Compound; Case; Theory; Remark; Quadrupole coupling C_Q of ¹¹⁵In [MHz]; Field-gradient asymmetry η
amorphous In-Ga-Zn oxide (In:Ga:Zn = 10:1:1); "In atom (with a share of the trapped electrons; neighbours O at 2.09, 2.12, 2.12 and 2.20 Å; nearest metal Ga at 2.81 Å; 2.05 Å from the defect) at an O vacancy with one H 2.5 Å away (charge -1; as H on metal; the missing O was bonded to 3 In and 1 Ga; the metals nearest to the vacant site are Ga at 1.6 Å, In at 2.1 Å, In at 2.2 Å, In at 2.4 Å and In at 3.6 Å)"; LAK on r2SCAN geometries; "such values missed their lab check, which had only other elements; a learned potential made the glass; the structure isn't a minimum in HSE06; metals trap two of the electrons, and in HSE06 such forms are almost never as stable as charge +1"; 211; 0.19